[MACE-MPA-0 (machine-learned potential)] Cr2ZnC(11-20) surface (space group R-3m), film 5.6 angstroms in thickness: surface energy σ = 2.31 J/m2